Simulation summary

[optB86b-vdW] In2 S1 Se5 in P1 (remark: doubtful: it includes the strain energy of another functional's geometry): mixing enthalpy with respect to P1 InSe3 and P1 InS3 = -5.971 meV/atom
[optB86b-vdW] In2 S5 Se1 in P1 (remark: doubtful: it includes the strain energy of another functional's geometry): mixing enthalpy with respect to P1 InSe3 and P1 InS3 = -2.595 meV/atom